Simulation summary

formula & space group & case & method & remark & pairing energy (positive if bound) for $\mathrm{Sn_{Hf}}$[0] + $\mathrm{N_{i}}$[+3] -> ($\mathrm{Sn_{Hf}}$-$\mathrm{N_{i}}$)[+3] [eV] & pairing energy (positive if bound) for $\mathrm{Sn_{Hf}}$[0] + $\mathrm{N_{i}}$[+2] -> ($\mathrm{Sn_{Hf}}$-$\mathrm{N_{i}}$)[+2] [eV] & pairing energy (positive if bound) for $\mathrm{Sn_{Hf}}$[0] + $\mathrm{N_{i}}$[+1] -> ($\mathrm{Sn_{Hf}}$-$\mathrm{N_{i}}$)[+1] [eV] & pairing energy (positive if bound) for $\mathrm{Sn_{Hf}}$[0] + $\mathrm{N_{i}}$[0] -> ($\mathrm{Sn_{Hf}}$-$\mathrm{N_{i}}$)[0] [eV] & pairing energy (positive if bound) for $\mathrm{Sn_{Hf}}$[0] + $\mathrm{N_{i}}$[-1] -> ($\mathrm{Sn_{Hf}}$-$\mathrm{N_{i}}$)[-1] [eV] \\
\hline
monoclinic HfO$_2$ & P2$_1$/c & complex formed by a nitrogen interstitial and a substitutional tin impurity at the hafnium site & HSE06 & N_i can rearrange into a lower defect & 0.41 & 0.12 & 0.12 & 0.27 & 0.31 \\